[HSE06 on r²SCAN geometries] amorphous InGaZnO4 of low density (5.53 g/cm³), H atom (neighbours Ga at 1.58 Å (which has 3 O); nearest O at 2.50 and 2.59 Å) at an O vacancy holding one H (charge -1; as H on metal; the missing O was bonded to 1 In, 2 Ga and 1 Zn; nearest metals Ga at 1.8 Å, In at 2.5 Å, Ga at 2.5 Å, Zn at 2.7 Å and Zn at 2.9 Å) (remark: such values missed their lab check, which had only other elements; a learned potential made the glass; it may ionize in a larger cell; metals trap two of the electrons, and in HSE06 such forms are almost never as stable as charge +1; includes a lasting rearrangement of the glass): ²H quadrupole coupling C_Q (eQV_zz/h) = 0.071 MHz, EFG tensor asymmetry = 0.18